| Compound | Space group | Case | Method | Remark | Result |
|---|---|---|---|---|---|
| MgMn3O7 | R-3 | - | r2SCAN+U | - | average second-order on-site IFC of Mg atoms 173 N/m; average second-order on-site IFC of Mn atoms 484 N/m; average second-order on-site IFC of O atoms 252 N/m |
| Nd2MoO4(SeO3)2 | P-1 | calculated at 300 K | r2SCAN | - | single-grain lattice thermal conductivity κl (a axis, 100 nm grain) 2.1 W/m-K; lattice thermal conductivity along the b axis within a single 100 nm grain 2.2 W/m-K; intragrain lattice thermal conductivity along c for a grain size of 100 nm 1.6 W/m-K |
| LiMnO4·3H2O | P63mc | - | r2SCAN+rVV10 | - | rms vibrational amplitude of lithium along a single axis at T = 0 K 0.090 Å; rms vibrational amplitude of manganese along a single axis at T = 0 K 0.046 Å; rms vibrational amplitude of oxygen along a single axis at T = 0 K 0.073 Å; rms vibrational amplitude of hydrogen along a single axis at T = 0 K 0.154 Å |
| lithium scandium oxide LiScO2 | I41/amd | - | r2SCAN | - | lattice vibrational free energy at 50 K 68 meV per atom; lattice vibrational free energy at 100 K 67 meV per atom; lattice vibrational free energy at 200 K 60 meV per atom; lattice vibrational free energy at 298 K 47 meV per atom; lattice vibrational free energy at 600 K -31 meV per atom; lattice vibrational free energy at 1000 K -190 meV per atom |
| Ga4TeSe3 | P63mc | - | r2SCAN+rVV10 | - | calculated Eg^dir (with SOC) 0.84 eV |
| silver scandium sulfide AgSc5S8 | F-43m | calculated at 600 K | r2SCAN | - | 100 × F_cubic/F_harmonic at classical thermal displacements 28; four-phonon percentage of the total scattering rate of heat-carrying phonons 14; coherence contribution to lattice thermal conductivity in percent 19 |
| quartz-type BPO4 | P3121 | calculated at 600 K | r2SCAN | - | single-grain lattice thermal conductivity κl (a axis, 100 nm grain) 4.4 W/m-K; lattice thermal conductivity along the b axis within a single 100 nm grain 4.4 W/m-K; intragrain lattice thermal conductivity along c for a grain size of 100 nm 7.4 W/m-K |
| silver magnesium tin sulfide Ag2MgSnS4 | P-42m | - | r2SCAN | - | mean longitudinal optical phonon energy 36 meV |
| In4GeS4 | Pa-3 | - | HSE06 | - | ε_inf 7.08; refractive index n 2.66; birefringence magnitude 0.000; sub-gap reflectivity R 0.206; electronic polarizability 37.2 Å³ per formula unit |
| copper iron indium selenide CuFe2InSe4 | I-42m | - | r2SCAN+U and PBEsol+U | - | largest ωLO among the polar modes 241 cm^-1 |
| In3PS3 | Pmn21 | - | r2SCAN and r2SCAN+rVV10 | - | refractive index na (E ∥ a) 2.535; index of refraction for b-polarized light 2.509; refractive index for polarisation parallel to the c-axis 2.494 |
| RbC4N5 | P21/c | - | r2SCAN | - | root-mean-square displacement of rubidium atoms along a at 298 K 0.179 Å; root-mean-square displacement of rubidium atoms along b at 298 K 0.156 Å; 298 K rms displacement ⟨u_c²⟩^(1/2) of rubidium atoms 0.215 Å; root-mean-square displacement of carbon atoms along a at 298 K 0.174 Å; root-mean-square displacement of carbon atoms along b at 298 K 0.169 Å; 298 K rms displacement ⟨u_c²⟩^(1/2) of carbon atoms 0.199 Å |
| NaCrGe2O6 pyroxene | - | calculated at 600 K | r2SCAN+U | - | median free path of the heat carriers 9.5 nm; median vg (heat carriers) 3.4 km s⁻¹; thermal-conductivity-weighted median phonon lifetime 2.4 ps |
| nickel platinum oxide NiPtO4 | Cmmm | - | r2SCAN+U | may be too low, without LO-TO splitting | maximum phonon frequency 739 cm^-1 |
| strontium magnesium gallium nitride SrMg2Ga2N4 | Cm | valence-band holes | r2SCAN+SOC | - | thermoelectric power (TEP) at 900 K with doping of 1e+18 per cubic centimetre 859 uV/K; thermoelectric power (TEP) at 900 K with doping of 1e+19 per cubic centimetre 661 uV/K; thermoelectric power (TEP) at 900 K with doping of 1e+20 per cubic centimetre 463 uV/K; thermoelectric power (TEP) at 900 K with doping of 1e+21 per cubic centimetre 267 uV/K |
| Cs4SiTe4 | P-43n | at 300 K | r2SCAN+rVV10 | - | 100 × F_cubic/F_harmonic at classical thermal displacements 25; four-phonon percentage of the total scattering rate of heat-carrying phonons 7; coherence contribution to lattice thermal conductivity in percent 41 |
| B20 CoSi | P213 | - | r2SCAN+SOC | The undoped crystal's own electrons and holes change the coefficient by 10 μV/K or more up to 10²¹ per cm³ at 300 K, up to 10²¹ at 600 K and up to 10²¹ at 900 K, and the second set's often at heavier doping and lower temperature too. Those values, of which some even have their sign reversed, hang on the overlap, and on giving electrons and holes the same relaxation time. HSE06 gives these bands no gap | undoped electrical conductivity over relaxation time at 300 K 15 ×10¹⁸ per Ω m s; undoped electrical conductivity over relaxation time at 600 K 23 ×10¹⁸ per Ω m s; undoped electrical conductivity over relaxation time at 900 K 34 ×10¹⁸ per Ω m s |
| zirconium telluride Zr5Te6 | P-3m1 | - | r2SCAN+rVV10 | - | Zr phonon band center 146 cm^-1; Te phonon band center 124 cm^-1 |
| Li2Ga2GeS6 | Fdd2 | - | r2SCAN | without LO-TO splitting | highest phonon wavenumber at q = 0 (without LO–TO splitting) 417 cm^-1 |
| BiSbS3 | Pnma | electrons | r2SCAN+SOC | The undoped crystal's own electrons and holes change the coefficient by 10 μV/K or more up to 10¹⁸ per cm³ at 900 K, and the second set's often at heavier doping and lower temperature too. Those values hang on the gap, and on giving electrons and holes the same relaxation time. r2SCAN usually makes a gap too narrow. HSE06 gives these bands a gap of 1.39 eV | thermoelectric power (TEP) at 300 K with doping of 1e+18 per cubic centimetre -475 uV/K; thermoelectric power (TEP) at 300 K with doping of 1e+19 per cubic centimetre -282 uV/K; thermoelectric power (TEP) at 300 K with doping of 1e+20 per cubic centimetre -120 uV/K; thermoelectric power (TEP) at 300 K with doping of 1e+21 per cubic centimetre -9 uV/K |
| magnesium zinc sulfide MgZnS2 | Pmn21 | - | r2SCAN | without LO-TO splitting | highest phonon wavenumber at q = 0 (without LO–TO splitting) 353 cm^-1 |
| barium lanthanum aluminum telluride Ba2LaAlTe5 | Cmc21 | - | r2SCAN+rVV10 | - | rms vibrational amplitude of barium along a single axis at T = 0 K 0.043 Å; rms vibrational amplitude of lanthanum along a single axis at T = 0 K 0.039 Å; rms vibrational amplitude of aluminum along a single axis at T = 0 K 0.057 Å; rms vibrational amplitude of tellurium along a single axis at T = 0 K 0.042 Å |
| V3Mo(PO4)6 | P1 | - | r2SCAN+U and HSE06 | - | ε_inf 4.96; ionic dielectric constant ε_ion 12.3; refractive index n 2.23; birefringence magnitude 0.138; sub-gap reflectivity R 0.144; electronic polarizability 59.4 Å³ per formula unit |
| Nb2Se9 | C2/c | - | r2SCAN and r2SCAN+rVV10 | - | largest ωLO among the polar modes 325 cm^-1 |
| AgInSeS | I212121 | - | HSE06+SOC | - | Seebeck coefficient α at 900 K without doping -519 uV/K |
| lanthanum copper zinc phosphide LaCuZnP2 | P3m1 | - | r2SCAN | - | formation enthalpy -0.91 eV atom⁻¹ |
| magnesium mercury telluride MgHg2Te3 | Cmc21 | - | r2SCAN and r2SCAN+rVV10 | - | largest component of the Pockels tensor 13.3 pm/V; max. electro-optic FOM (n³r) 352 pm/V; maximum electro-optic figure of merit n³r/ε (ε along the field) 23.4 pm/V |
| Sn2Se3S | Pm | calculated at 600 K | r2SCAN+rVV10 | - | phonon thermal conductivity 3.2 W/m-K; κL (isotopically pure) 3.2 W/m-K; phonon thermal conductivity κph in grains of size 100 nm 2.4 W/m-K; lattice thermal diffusivity 2.0 mm²/s; CV/V 1.60 MJ/(m³ K); Cv-weighted anharmonic phonon linewidth as % of frequency 4.0 |
| beta-BaMo2TeO9 | - | - | r2SCAN | - | second-order elastic constant C11 77.8 GPa; second-order elastic constant C12 32.5 GPa; second-order elastic constant C13 31.9 GPa; second-order elastic constant C22 116 GPa; second-order elastic constant C23 47.0 GPa; second-order elastic constant C33 110 GPa |
| barium strontium magnesium arsenide BaSrMgAs2 | Cmc21 | - | r2SCAN and r2SCAN+rVV10 | - | refractive index na (E ∥ a) 2.833; index of refraction for b-polarized light 2.755; refractive index for polarisation parallel to the c-axis 2.820 |
| Ni2GeO4 | Fd-3m | O 1s core-level photoemission | r2SCAN+U | - | EB measured from E_VBM 529.24 eV |
| zinc sulfide ZnS | P3m1 | calculated at 600 K | r2SCAN | - | 100 × F_cubic/F_harmonic at classical thermal displacements 29; four-phonon percentage of the total scattering rate of heat-carrying phonons 32; coherence contribution to lattice thermal conductivity in percent 4 |